Computed values

| Crystal | Symmetry | Method | Compression modulus [GPa] | experiment |
|---|---|---|---|---|
| C6H5N2NaO6 | No. 5 | r2SCAN+rVV10 | 25 | - |
| zinc-blende HgSe | F-43m | r2SCAN+rVV10 | 53 | bulk modulus = 53.8 GPa |
| Zn2CrN3 | No. 36 | r2SCAN | 172 | - |
| Sr3Pt2Zn3 | No. 63 | r2SCAN | 48 | - |
| LaPd4Au2 | No. 139 | r2SCAN | 139 | - |
| LaFeIrSi2 | No. 119 | r2SCAN | 119 | - |
| CuCo5Te8 | No. 216 | r2SCAN | 73 | - |
| Y3GaTe6 | No. 36 | r2SCAN+rVV10 | 45 | - |
| Zr2NbRu | No. 123 | r2SCAN | 149 | - |
| La5Zn | No. 123 | r2SCAN | 29 | - |
| La2Mn3IrSi4 | P-4m2 | r2SCAN | 102 | - |
| Ba5Bi2O10 | Cc | r2SCAN | 58 | - |
| Pb2(BO3)Br | No. 150 | r2SCAN | 33 | - |
| Mg2PdAg | No. 225 | r2SCAN | 87 | - |
| Ge3As2Te6 | No. 166 | r2SCAN+rVV10 | 41 | - |
| mawbyite (PbFe2(AsO4)2(OH)2) | - | r2SCAN+U | 95 | - |
| zircon-type lutetium orthoarsenate | - | r2SCAN | 151 | - |
| LaRh2Zn4 | No. 136 | r2SCAN | 112 | - |
| Ag2ZnGeSe4 | No. 82 | r2SCAN | 56 | - |
| YIr4Zn8 | No. 139 | r2SCAN | 145 | - |
| Sr3Ir2In3 | No. 63 | r2SCAN | 52 | - |
| YTi2Si4 | Immm | r2SCAN | 124 | - |
| VRuIr2 | No. 40 | r2SCAN | 333 | - |
| strontium tin oxide | No. 74 | r2SCAN | 162 | - |